DFT results

vdW-DF run on Ta3W3Mo2 [Immm] finished: calculated E_gap = 0.00 eV
HSE06+D3 run on gold(III) chloride [P2₁/c, no. 14], -1.5% axial strain in the [100] direction finished: maximum first-shell Cl–neighbour separation r_max = 2.345 Å, mean transverse normal strain = 0.309 %
MACE-MPA-0+D3(BJ) (machine-learned potential) run on 1T-HfSe2 [P-3m1], +1.5% uniaxial strain along [0001] finished: average volume per atom = 24.3 A^3/atom
DFT (PBEsol) run on InVO4 [I41/a], +4.5% shear strain between [100] and [001] finished: electron band mass = 1.12 m0